Computed values

DFT-LDA gives Sr$_2$FeCoO$_6$ (space group Fm$\bar{3}$m, No. 225) a lattice parameter a of 7.459 Å.

r2SCAN meta-GGA predicts that Hf$_2$ZrTi$_2$N$_5$ (space group C2/m, No. 12) has a lattice parameter a of 9.904 Å, a cell length b of 4.448 Å, a c of 7.004 Å, a crystallographic density D$_x$ of 9.308 g/cc, an average nearest-neighbor distance of 2.181 Å and a ∠(a, c) of the conventional cell of 134.8 degrees.